solid Ir(C7H9O2)3 (C7H9O2 has SMILES CC(=O)C1=C([O-])CCC1), hypothetical molecular crystal, P21/c, primitive cell containing 4 f.u., structure prototype: the Al analog
functional: rev-vdW-DF2
mean Ir-O bond length: 2.025 Å
shortest intermolecular C-H contact: 2.49 Å
shortest intermolecular O-H contact: 2.24 Å
shortest intermolecular H-H contact: 2.11 Å